{"formula": "4H-silicon carbide", "case": "Mo interstitial, 4H, charge q = 0, isotropic average", "xc": "HSE06 (partly with r2SCAN force constants) + T-matrix and Boltzmann transport", "remark": "the same calculation in r2SCAN missed its lab check; from a small supercell, whose images affect the defect strongly", "lattice thermal conductivity at 300 K for a defect concentration of 1 × 10¹⁷ cm⁻³ [W m⁻¹ K⁻¹]": 469, "κL at 300 K with 1 × 10¹⁸ defects/cm³ [W m⁻¹ K⁻¹]": 448, "300 K lattice thermal conductivity at a defect density of 1E19 cm-3 [W m⁻¹ K⁻¹]": 334, "300 K lattice thermal conductivity at a defect density of 1E20 cm-3 [W m⁻¹ K⁻¹]": 153}